DFT results

We ran LDA on MgIn2Te4 (I4/m) and found that its hole eff. mass (directional harmonic avg.) is 0.458 m_0.

When orthorhombic GeO2 (Ama2) is calculated with PBEsol (remark: without LO-TO splitting), the highest-frequency Γ mode without LO–TO splitting is 916 cm-1. Measurements on GeO2 (rutile, P42/mnm) find a highest zone-centre phonon of 870 cm⁻¹ (single crystal, B2g, Raman).

When cubic Cu7Ge (Fm-3m) is calculated with PBEsol (remark: without LO-TO splitting), the highest-frequency Γ mode without LO–TO splitting is 251 cm-1.

We ran LDA on hexagonal C2MoSiTi2 (P-6m2) and found that its atomic volume is 11.5 A^3/atom.